DFT results

tetragonal ZnGa2S4(100) covered by hexagonal GaN(11-20) by r2SCAN+rVV10 with HSE06 band edges → hole barrier from GaN into ZnGa2S4 1.96 eV, electron barrier from ZnGa2S4 into GaN 1.59 eV
Fm-3m RbBr(100) on R-3c IrF3(10-11) by r2SCAN+rVV10 with HSE06 band edges → hole barrier from RbBr into IrF3 -1.98 eV, electron barrier from IrF3 into RbBr 0.145 eV
cuprite Cu2O(110) covered by cubic GaP(110) by r2SCAN+rVV10 with HSE06 band edges → hole barrier from GaP into Cu2O -0.0461 eV, electron barrier from Cu2O into GaP 0.214 eV
Pmn21 Cu2CdSiSe4(010) on I-42d CuPN2(110) by r2SCAN+rVV10 with HSE06 band edges → hole barrier from Cu2CdSiSe4 into CuPN2 0.480 eV, electron barrier from CuPN2 into Cu2CdSiSe4 -1.23 eV
P213 ZrOS(110) on Pm-3m BaSnO3(110) by r2SCAN+rVV10 with HSE06 band edges → hole barrier from ZrOS into BaSnO3 1.64 eV, electron barrier from BaSnO3 into ZrOS 2.53 eV
I-42d CuBS2(110) on P21/c XeF3(10-1) by r2SCAN+rVV10 with HSE06 band edges → hole barrier from CuBS2 into XeF3 2.00 eV, electron barrier from XeF3 into CuBS2 0.501 eV
Pnma CaH2(001) on P21/c TaON(11-1) by r2SCAN+rVV10 with HSE06 band edges → hole barrier from CaH2 into TaON 0.635 eV, electron barrier from TaON into CaH2 1.69 eV
cubic BaSnO3(110) covered by cubic InP(110) by r2SCAN+rVV10 with HSE06 band edges → hole barrier from InP into BaSnO3 2.90 eV, electron barrier from BaSnO3 into InP 1.69 eV
cubic GaAs(100) covered by tetragonal BiOF(001) by r2SCAN+rVV10 with HSE06 band edges → hole barrier from BiOF into GaAs -3.75 eV, electron barrier from GaAs into BiOF -0.855 eV
Fm-3m GeTe(100) on Fm-3m CaSe(100), fit 2 by r2SCAN+rVV10 with HSE06 band edges → hole barrier from GeTe into CaSe 1.29 eV, electron barrier from CaSe into GeTe -1.28 eV
cubic ScN(100) covered by cubic Sc4C3(100) by r2SCAN+rVV10 with HSE06 band edges → hole barrier from Sc4C3 into ScN 1.09 eV, electron barrier from ScN into Sc4C3 1.14 eV
P21/c HfO2(10-1) on Pnma SrGd2O4(001) by r2SCAN+rVV10 with HSE06 band edges (remark: 4f levels left out) → hole barrier from HfO2 into SrGd2O4 -0.00300 eV, electron barrier from SrGd2O4 into HfO2 0.574 eV